When an O atom (bonded to 2 In and 2 Zn; to 2 In and 3 Zn without the defect; 1.97 Å from the defect) at interstitial H (charge +1; as a hydroxyl; nearest metals Zn at 2.5 Å, Zn at 2.5 Å, Zn at 2.7 Å, Zn at 2.7 Å and In at 2.8 Å) in amorphous In-Zn-O with In:Zn = 1:2 is calculated with HSE06 on r2SCAN geometries (remark: such values missed their lab check; a learned potential made the glass), the ¹⁷O quadrupolar coupling constant C_Q is -2.22 MHz.
We ran DD-PBE0 on HSE06 geometries on the Y_Al-Y_Al associate in alpha-Al₂O₃ (charge +1, spin 1/2, about C1 symmetry, nucleus: Al with 6 O at 1.80 to 2.01 Å, 1.97 Å from the atom with the most spin) (remark: the isotropic part lacks core polarization) and found that its ²⁷Al Fermi contact coupling A_iso is -17.2 MHz and its ²⁷Al dipolar hyperfine coupling b (A_∥ = a_iso + 2b) is -0.50 MHz.
When an O atom (bonded to 4 Ga; to 3 Ga without the defect; 2.64 Å from the defect) at an O vacancy (charge +2; the missing O was bonded to 3 Ga; nearest metals Ga at 1.9 Å, Ga at 1.9 Å, Ga at 2.0 Å, Ga at 3.1 Å and Ga at 3.2 Å) in Ga₂O₃ (amorphous) is calculated with r²SCAN (remark: such values missed their lab check; a learned potential made the glass), the ¹⁷O quadrupolar coupling constant C_Q is 4.80 MHz and the EFG asymmetry parameter η is 0.18.
When AlH(CH3)2 adsorbed on Al/Ni-terminated NiAl(110) precovered with 1.2 iPr-dad per nm² (1.64 nm² cell, iPr-dad: 1,4-diisopropyl-1,4-diazabutadiene) is calculated with optB88-vdW//rev-vdW-DF2 (remark: the same calculation in rev-vdW-DF2 missed its lab check on clean surfaces), the adsorption energy (negative values indicate binding) is -1.88 eV.
We ran r2SCAN-D4/SMD//B3LYP-D4 with no outer waters on the reaction of [Zr(C₅H₇O₂)(OH)(H₂O)₄]²⁺ with C₅H₈O₂ in water to give [Zr(C₅H₇O₂)₂(H₂O)₄]²⁺ and H₂O (ligand, in any protonation state: acetylacetonate) (remark: not checked against measurements, and ωB97M-V/SMD's mean absolute error on binding constants is 9.3 log units) and found that its log_10 K (25 °C) is 8.1.
We ran LAK on r2SCAN geometries on an O atom (bonded to 3 Ga; 2.48 Å from the defect) at interstitial H (charge -1; as H on metal; nearest metals Zn at 1.6 Å, Ga at 1.8 Å, Ga at 2.7 Å, Ga at 2.8 Å and Ga at 2.8 Å) in amorphous Ga-Zn-O with Ga:Zn = 5:1 (remark: such values missed their lab check; a learned potential made the glass; usually not the lowest form at this charge) and found that its ¹⁷O quadrupolar coupling constant C_Q is 6.24 MHz.
We ran LAK on r2SCAN geometries on an O atom (bonded to 4 In; 3.30 Å from the defect) at an O vacancy holding one H (charge -1; as H on metal; the missing O was bonded to 1 In, 1 Ga and 1 Zn; nearest metals Ga at 1.8 Å, Zn at 1.9 Å, Zn at 2.5 Å, In at 2.7 Å and Ga at 3.6 Å) in amorphous In-Ga-Zn oxide (In:Ga:Zn = 2:1:2) (remark: such values missed their lab check; a learned potential made the glass; it may ionize in a larger cell; metals trap two of the electrons, and in HSE06 such forms are almost never as stable as charge +1) and found that its ¹⁷O quadrupolar coupling constant C_Q is -2.36 MHz.
When a Ga atom (bonded to 4 O; to 5 O without the defect; 2.79 Å from the defect) at an O vacancy with one H 2.9 Å away (charge -1; as H on metal; the missing O was bonded to 4 Ga; the metals nearest to the vacant site are Ga at 1.4 Å, Ga at 1.5 Å, Ga at 2.4 Å, Ga at 3.5 Å and Ga at 3.8 Å) in amorphous In-Ga-O with In:Ga = 1:5 is calculated with r²SCAN (remark: not checked against measurements; a learned potential made the glass; metals trap two of the electrons, and in HSE06 such forms are almost never as stable as charge +1; without the cell's charged background, about 0.2 eV higher per unit of positive charge; with the core hole its sign may differ), the ΔE_B(Ga 1s, initial state) with respect to the pristine-film Ga average is -0.16 eV and the ΔE_B(Ga 1s, initial state) with respect to the same site in the defect-free cell is -0.10 eV.
We ran r²SCAN on the O_Se-Cl_Se associate in 2H-WSe₂ (P6₃/mmc, #194) (2H polytype, at the measured lattice, charge 0, Cs symmetry, local vibrational mode: the highest of 4, mainly a stretch of W-O) and found that its fraction of the mode's kinetic energy localized on the defect's O atom is 0.95, its fractional contribution to the mode kinetic energy from a W neighbour 2.03 Å away from the O of the defect is 0.04 and its vibration angle of the defect's O atom with respect to the c-axis is 73 °.
When the gas-phase abstraction Si(OCH3)4 + Br → Si(OCH2)(OCH3)3 + HBr is calculated with r2SCAN-D4//ωB97X-D3(BJ), the enthalpy change of the reaction at 298 K is 20.7 kJ/mol.
When an In atom (bonded to 5 O; 3.36 Å from the defect) at interstitial H (charge +1; as a hydroxyl; nearest metals Ga at 2.4 Å, Ga at 2.5 Å, Ga at 2.5 Å, Zn at 2.6 Å and In at 3.1 Å) in amorphous In-Ga-Zn oxide (In:Ga:Zn = 1:3:2) is calculated with r²SCAN (remark: such values missed their lab check, which had only other elements; a learned potential made the glass), the C_Q(¹¹⁵In) is 290 MHz and the EFG asymmetry parameter η is 0.31.
We ran r2SCAN on HSE06 geometries on the point defect Rhᵢ in wurtzite GaN (P6₃mc, #186) (charge 0, spin 1/2, about C1 symmetry, nucleus: Rh with 3 N at 1.92 to 2.29 Å and 5 Ga at 2.21 to 2.62 Å, part of the defect and with the most spin) (remark: transition-metal guests' couplings missed their lab check; the orbital term is left out, and may be large) and found that its isotropic ¹⁰³Rh hyperfine coupling a is 45.9 MHz and its anisotropic ¹⁰³Rh hyperfine constant b (A∥ = a + 2b) is 17.5 MHz.
When Mn on Ti's site in anatase TiO2 (I41/amd) (net spin 2 μB at charge +1 and 3 μB at charge 0) is calculated with r²SCAN (remark: the same atoms are lower as another defect; the spin is unsure; may be a broken-symmetry spin state; the host itself traps this carrier about as well; this method missed its lab check), the charge-state transition level (1+/0) referenced to the VBM is 0.07 eV and the charge-state transition level (1+/0) under the CBM is 2.45 eV.
When one impact of a neutral 25 eV He atom on rearranged a-Si₃N₄ slab with NH₂ and NH species (incident along the normal, aimed at a point 0.1 Å from the highest Si atom, on a line that passes 0.60 Å from H 0.7 Å above the top and 0.66 Å from N at the top, slab at 0 K) is calculated with r2SCAN molecular dynamics (remark: one trajectory, not a mean; a learned potential made the glass), the highest single-atom hydrogen recoil energy in the target is 3.58 eV.
We ran r²SCAN on Zn on Mo's site in MoN (Pnma) (rich limits set by the pure elements or spontaneous vacancies, ignoring other compounds) (remark: not checked against measurements; the perfect host can distort, which makes this less sure) and found that its Zn impurity formation energy in the Mo-rich limit, referenced to bulk Zn is 1.53 eV and its Zn impurity formation energy in the N-rich limit, referenced to bulk Zn is 0.51 eV.
We ran ωB97M-V/SMD//B3LYP-D4 with 12 explicit outer waters on aqueous [Ag(C2O4)(OH)]²⁻ (linear, singlet, ligand bound by 1 carboxyl O; ligand, in any protonation state: oxalate) and found that its total intrinsic atomic orbital (IAO) charge on the outer waters is -0.64 e.
We ran GGA-PBEsol on the band of the symmetric Si-H stretch of SiH2 bonded to two Ge (one mode per cell) at the reacting site before the step SiH2* → Si* + H2(g) (bridging the two atoms of one dimer (Ge and Ge)) on Ge-topped Si(001)-2×1 surface, otherwise H-passivated (2.4 nm² cell) and found that its mean bond length ⟨r⟩ of the stretching bonds is 1.499 Å.
We ran r²SCAN on Fe on Zn's site in zinc-blende ZnSe (F-43m) (in its lowest form at each charge) (remark: not checked against measurements) and found that its principal value of the isotropic elastic dipole tensor, P, for q = 0 (positive = expansive) is 0.3 eV.
When an H-decorated N dangling bond with two Si neighbours near the interface of Si₃N₄ on the polar surfaces of GaN (5.4 Å into the amorphous Si3N4 from interface 1, the Ga face, (0001), of GaN against Si3N4) is calculated with HISS (remark: one site in one model; shallow levels aren't counted; a lower structure may be missing; a form with H as a separate proton is probably lower), the stable charge state across the GaN band gap is 0.00 e.
We ran r2SCAN+rVV10 on one Pb atom on free-standing graphene with a six-atom hole (one ring) whose 6 rim atoms each carry one F (where it lands) (remark: this method missed its lab check) and found that its atom-to-midplane distance of the sheet is 2.02 Å.
When a parallel bilayer of CdI₂-type ZnBr₂ on SnSe₂ in AbC AbC stacking (sites lettered from the bottom, anions in capitals, strained to a common lattice) is calculated with r2SCAN+rVV10 (remark: not checked against measurements), the vertical separation between the closest atomic planes of neighboring layers is 3.261 Å, the potential step (top vacuum minus bottom vacuum) is 94.2 mV, the interlayer breathing mode of rigid layers is 26.6 cm-1 and the net electron gain of the top layer from the bottom layer is -2.61 ×10¹² cm⁻².
We ran r²SCAN on F on O's site in amorphous In-Ga-Zn oxide (In:Ga:Zn = 5:1:6) (remark: a learned potential made the glass; not checked against measurements; a lower hop is often missed; one hop doesn't show how mobile it is) and found that its σ(E_m,min) over sites, F single hop, q = +1 is 0.54 eV.
When the point defect Ti_Al in Al₈SbAs₇ (F4̄3m, #216) (an ordered alloy, on the 16e site with 4 As neighbours at a mean 2.48 Å, with the pure elements as reservoirs) is calculated with rev-vdW-DF2 with HSE06 band edges (remark: not checked against measurements), the defect formation energy at mid-gap is 1.00 eV and the favored charge state for the Fermi level at the gap center is 1 e.
We ran harmonic transition-state theory on r2SCAN+rVV10//rev-vdW-DF2 on the reaction Mo(N(CH3)2)4* → Mo(CH3NCH2)(N(CH3)2)3* + H* on Si-terminated tetragonal MoSi2(112) precovered with 4.8 CH3 per nm² (1.65 nm² cell) (remark: the same calculation in rev-vdW-DF2 missed its lab check on clean surfaces' barriers; the barrier may be too high, as the path starts above the reactants' lowest state; may be too fast, as any rise to the separated fragments isn't counted) and found that its 200 °C forward rate constant, log10(k/s⁻¹) is -8.6, its 300 °C forward rate constant, log10(k/s⁻¹) is -5.2, its 400 °C forward rate constant, log10(k/s⁻¹) is -2.7 and its log10 of the reactive sticking coefficient at 300 °C, neglecting site blocking by the layer is -17.1.